First-principles data

Task: estimate the r²SCAN result for orthorhombic InAgTi4(1 3 1) (Cmmm) (slab: large).
Answer: r²SCAN ΔE_ads(F) -2.944 eV

Q: What does r²SCAN give for BaTaO3 (Pm-3m) (remark: −3.79 eV on another face)?
A: The r²SCAN ΔE_ads(F) is -3.50 eV.

Task: estimate the r²SCAN result for tetragonal Cu8Ge(3 0 1) (I4/mmm).
Answer: r²SCAN ΔE_ads(F) -0.369 eV

Q: What does r²SCAN give for the (111) surface of TaH2 (Fm-3m)?
A: The r²SCAN ΔE_ads(F) is -1.307 eV.

Q: What does r²SCAN give for Hf3Nb2Ga3 (P63/mcm) (remark: −3.05 eV and −3.23 eV on other faces)?
A: The r²SCAN ΔE_ads(F) is -3.02 eV.

Task: estimate the r²SCAN result for triclinic AlAu4Cu5 (P-1).
Answer: r²SCAN ΔE_ads(F) -1.216 eV

Q: What does r²SCAN give for cubic Cr(1 1 0) (Im-3m) (slab: large)?
A: The r²SCAN ΔE_ads(F) is -1.843 eV.

Q: What does r²SCAN give for the (0001) surface of Hf2SnC MAX phase (P63/mmc)?
A: The r²SCAN ΔE_ads(F) is -3.226 eV.

Task: estimate the r²SCAN result for the (0001) surface of rhombohedral Al4C3 (R-3m) (slab: large).
Answer: r²SCAN ΔE_ads(F) -0.688 eV

Q: What does r²SCAN give for tetragonal Hf4ScN4 (I4/m)?
A: The r²SCAN ΔE_ads(F) is -2.516 eV.

Task: estimate the r²SCAN result for hexagonal TaScN2(10-10) (P63/mmc).
Answer: r²SCAN ΔE_ads(F) -2.748 eV

Task: estimate the r²SCAN result for cubic ZrC(1 0 0) (slab: large).
Answer: r²SCAN ΔE_ads(F) -0.818 eV

Task: estimate the r²SCAN result for orthorhombic MnHfSi(2 1 0) (Pnma).
Answer: r²SCAN ΔE_ads(F) -2.027 eV

Task: estimate the r²SCAN result for orthorhombic TiPt2Si(1 1 2) (Cmcm).
Answer: r²SCAN ΔE_ads(F) -1.709 eV

Task: estimate the r²SCAN result for the (001) surface of ZrNbAg (P4/nmm).
Answer: r²SCAN ΔE_ads(F) -1.522 eV

Task: estimate the r²SCAN result for trigonal TiHfN(01-11) (P3m1) (slab: large).
Answer: r²SCAN ΔE_ads(F) -3.185 eV

Task: estimate the r²SCAN result for tetragonal CuTi2Sb3(0 0 1) (P-4m2) (slab: large).
Answer: r²SCAN ΔE_ads(F) -0.843 eV

Task: estimate the r²SCAN result for monoclinic PdNiSi2(1 1 -1) (P21/m) (slab: large).
Answer: r²SCAN ΔE_ads(F) -1.321 eV

Task: estimate the r²SCAN result for AlNb2C MAX phase(10-10).
Answer: r²SCAN ΔE_ads(F) -1.86 eV

Q: What does r²SCAN give for tetragonal PdRh2Ta(1 1 2) (I4/mmm) (slab: large)?
A: The r²SCAN ΔE_ads(F) is -1.639 eV.

Task: estimate the r²SCAN result for monoclinic NiZrHfP (P21/m) (remark: −1.85 eV on another face).
Answer: r²SCAN ΔE_ads(F) -2.279 eV

Q: What does r²SCAN give for L11 CuNi(01-12) (R-3m)?
A: The r²SCAN ΔE_ads(F) is -0.50 eV.

Q: What does r²SCAN give for orthorhombic FeTaSi(2 1 0) (Pnma) (slab: large)?
A: The r²SCAN ΔE_ads(F) is -1.637 eV.

Task: estimate the r²SCAN result for the (10-10) surface of InTi3N2 (P63/mmc).
Answer: r²SCAN ΔE_ads(F) -1.978 eV